Simulation summary

Hf3SiN (Cmcm) / r²SCAN / elastic stiffness constant C11: 283 GPa / elastic stiffness constant C12: 140 GPa / elastic stiffness constant C13: 123 GPa / elastic stiffness constant C22: 269 GPa / elastic stiffness constant C23: 116 GPa / elastic stiffness constant C33: 370 GPa
monoclinic CaAg(SeO₃)₂ (C2/c, monoclinic) / r²SCAN / elastic stiffness constant C11: 87.8 GPa / elastic stiffness constant C12: 16.4 GPa / elastic stiffness constant C13: 48.0 GPa / elastic stiffness constant C22: 51.0 GPa / elastic stiffness constant C23: 20.2 GPa / elastic stiffness constant C33: 134 GPa
monoclinic Ca-Zn-Al compound Ca₂Zn₂Al₃ (C2/m, monoclinic) / r²SCAN / elastic stiffness constant C11: 104 GPa / elastic stiffness constant C12: 24.7 GPa / elastic stiffness constant C13: 30.6 GPa / elastic stiffness constant C22: 108 GPa / elastic stiffness constant C23: 36.8 GPa / elastic stiffness constant C33: 105 GPa
rhombohedral Sr₆ScCr(BO₃)₆ (R3̄, rhombohedral) / r2SCAN+U / elastic stiffness constant C11: 152 GPa / elastic stiffness constant C12: 53.7 GPa / elastic stiffness constant C13: 63.7 GPa / elastic stiffness constant C33: 220 GPa / elastic stiffness constant C44: 54.0 GPa / elastic stiffness constant C14: 0.7 GPa
monoclinic Sr-Ag-In compound Sr₃Ag₂In₄ (C2/m, monoclinic) / r²SCAN / elastic stiffness constant C11: 73.4 GPa / elastic stiffness constant C12: 30.7 GPa / elastic stiffness constant C13: 18.6 GPa / elastic stiffness constant C22: 80.4 GPa / elastic stiffness constant C23: 30.0 GPa / elastic stiffness constant C33: 68.9 GPa
monoclinic Ag-Zn-Al compound Ag₄Zn₂Al₅ (C2/m, monoclinic) / r²SCAN / elastic stiffness constant C11: 188 GPa / elastic stiffness constant C12: 64.8 GPa / elastic stiffness constant C13: 72.4 GPa / elastic stiffness constant C22: 104 GPa / elastic stiffness constant C23: 72.7 GPa / elastic stiffness constant C33: 167 GPa
orthorhombic Sc-Ag-Zn compound Sc₂AgZn (Cmcm, orthorhombic) / r²SCAN / elastic stiffness constant C44: 24.4 GPa / elastic stiffness constant C55: 58.9 GPa / elastic stiffness constant C66: 52.5 GPa
Fe3OF5 (Pmn21) / r2SCAN+U / elastic stiffness constant C44: 91.2 GPa / elastic stiffness constant C55: 39.8 GPa / elastic stiffness constant C66: 36.1 GPa
orthorhombic scandium germanide (Sc₃Ge₇) (Cmmm, orthorhombic) / r²SCAN / elastic stiffness constant C44: 34.3 GPa / elastic stiffness constant C55: 70.4 GPa / elastic stiffness constant C66: 42.3 GPa
orthorhombic Ho-Ni-Sn compound Ho₂NiSn₆ (Cmmm, orthorhombic) / r²SCAN / elastic stiffness constant C11: 141 GPa / elastic stiffness constant C12: 37.2 GPa / elastic stiffness constant C13: 59.7 GPa / elastic stiffness constant C22: 112 GPa / elastic stiffness constant C23: 37.1 GPa / elastic stiffness constant C33: 125 GPa
tetragonal titanium zinc antimonide (Ti₁₀ZnSb₅) (I422, tetragonal) / r²SCAN / elastic stiffness constant C11: 237 GPa / elastic stiffness constant C12: 98.3 GPa / elastic stiffness constant C13: 66.9 GPa / elastic stiffness constant C33: 199 GPa / elastic stiffness constant C44: 54.0 GPa / elastic stiffness constant C66: 85.1 GPa
monoclinic C₆H₄BO₂Br (C2/c, monoclinic) / r2SCAN+rVV10 / elastic stiffness constant C44: 1.7 GPa / elastic stiffness constant C55: 3.5 GPa / elastic stiffness constant C66: 1.0 GPa / elastic stiffness constant C15: -0.2 GPa / elastic stiffness constant C25: 0.0 GPa / elastic stiffness constant C35: -1.4 GPa
orthorhombic cesium terbium cadmium telluride (CsTbCdTe₃) (Cmcm, orthorhombic) / r2SCAN+rVV10 / elastic stiffness constant C11: 51.4 GPa / elastic stiffness constant C12: 13.4 GPa / elastic stiffness constant C13: 10.3 GPa / elastic stiffness constant C22: 26.9 GPa / elastic stiffness constant C23: 9.6 GPa / elastic stiffness constant C33: 65.0 GPa
cubic tantalum vanadium carbide (Ta₃V₃C) (Fd3̄m, cubic) / r²SCAN / elastic stiffness constant C11: 347 GPa / elastic stiffness constant C12: 171 GPa / elastic stiffness constant C44: 109 GPa
orthorhombic Ba-Pt-Bi compound BaPtBi₂ (Cmmm, orthorhombic) / r2SCAN+rVV10 / elastic stiffness constant C44: 55.8 GPa / elastic stiffness constant C55: 7.7 GPa / elastic stiffness constant C66: 10.0 GPa
monoclinic Ca-Ni-In compound Ca₃Ni₄In₂ (C2/m, monoclinic) / r²SCAN / elastic stiffness constant C44: 33.1 GPa / elastic stiffness constant C55: 18.7 GPa / elastic stiffness constant C66: 23.0 GPa / elastic stiffness constant C15: -3.7 GPa / elastic stiffness constant C25: 13.1 GPa / elastic stiffness constant C35: 8.1 GPa
monoclinic calcium gallium ruthenium oxide (Ca₂GaRuO₆) (P2₁/c, monoclinic) / r²SCAN / elastic stiffness constant C44: 109 GPa / elastic stiffness constant C55: 92.2 GPa / elastic stiffness constant C66: 81.6 GPa / elastic stiffness constant C15: -5.5 GPa / elastic stiffness constant C25: -3.4 GPa / elastic stiffness constant C35: 5.9 GPa
orthorhombic copper gallium selenide (Cu₂GaSe₃) (Imm2, orthorhombic) / r²SCAN / elastic stiffness constant C44: 36.9 GPa / elastic stiffness constant C55: 35.1 GPa / elastic stiffness constant C66: 14.9 GPa
cubic Sr₆Sn₂NSe (Fm3̄m, cubic) / r2SCAN+rVV10 / elastic stiffness constant C11: 82.5 GPa / elastic stiffness constant C12: 18.3 GPa / elastic stiffness constant C44: 20.3 GPa
hexagonal Sc-Ni-Zn compound ScNi₂Zn₃ (P6/mmm, hexagonal) / r²SCAN / elastic stiffness constant C11: 198 GPa / elastic stiffness constant C12: 86.6 GPa / elastic stiffness constant C13: 88.5 GPa / elastic stiffness constant C33: 242 GPa / elastic stiffness constant C44: 55.5 GPa
triclinic bismuth iron oxide (Bi₂₅FeO₃₉) (P1, triclinic) / r2SCAN+U / elastic stiffness constant C11: 79.8 GPa / elastic stiffness constant C12: 28.1 GPa / elastic stiffness constant C13: 39.6 GPa / elastic stiffness constant C22: 84.9 GPa / elastic stiffness constant C23: 26.4 GPa / elastic stiffness constant C33: 92.1 GPa
monoclinic scandium manganese carbide (Sc₂MnC₂) (C2/m, monoclinic) / r²SCAN / elastic stiffness constant C11: 246 GPa / elastic stiffness constant C12: 52.2 GPa / elastic stiffness constant C13: 59.4 GPa / elastic stiffness constant C22: 289 GPa / elastic stiffness constant C23: 49.1 GPa / elastic stiffness constant C33: 215 GPa
cubic Hf-Rh-Al compound Hf₃Rh₄Al₈ (Fm3̄m, cubic) / r²SCAN / elastic stiffness constant C11: 274 GPa / elastic stiffness constant C12: 110 GPa / elastic stiffness constant C44: 113 GPa
tetragonal Ag-In compound Ag₂In₅ (I4/mmm, tetragonal) / r²SCAN (remark: elastically unstable) / elastic stiffness constant C11: 49.4 GPa / elastic stiffness constant C12: 50.3 GPa / elastic stiffness constant C13: 49.6 GPa / elastic stiffness constant C33: 49.3 GPa / elastic stiffness constant C44: -3.3 GPa / elastic stiffness constant C66: 8.5 GPa